Computed values

SrGeN2 (I-42d); r2SCAN; calculated band gap Eg 3.19 eV
Y₆C₂N (C2/m); PBEsol; calculated band gap Eg 0.00 eV